First-principles data

- amorphous Ta$_{0.9}$La$_{0.1}$O$_{2.4}$ on top of silicon: r2SCAN with hybrid band edges (remark: a learned potential made the glass; this method failed its lab check) conduction band offset (Ta$_{0.9}$La$_{0.1}$O$_{2.4}$ minus Si) 0.774 eV, valence band offset (barrier for holes from Si into Ta$_{0.9}$La$_{0.1}$O$_{2.4}$) 3.682 eV
- MoIr$_{3}$ on a germanium(001) substrate: r2SCAN with HSE06 band edges (remark: this method failed its lab check) n-type barrier height 0.63 eV, p-type barrier height 0.02 eV